At the PBEsol+SOC level, SrInGaSe4 in I222, orthorhombic (remark: doubtful: it includes the strain energy of another functional's geometry) shows an excess enthalpy over a mechanical mixture of I422 SrIn2Se4 and I422 SrGa2Se4 of 2.707 meV per atom.